According to transition-state theory on ωB97M-V//r²SCAN+rVV10, the reaction Ru(PhEt)(Et-chd·H)* + H2 → Ru(Et-chd·H)(H2)* + PhEt on amorphous SiO2 with 4.1 OH per nm², carrying the product of O-H* + Ru(PhEt)(Et-chd) → O-Ru(PhEt)(Et-chd·H)* (1.45 nm² cell, gas at 10 Pa) (remark: not checked against measurements; a lower path may exist; from a constrained structure, not a true saddle; one patch of a glass that a learned potential made; the precursor's own reaction is doubtful; the slab has a lower form; with estimated vibrations) has a base-10 logarithm of the unimolecular rate constant from the adsorbed state in s⁻¹ at 250 °C of -9.1.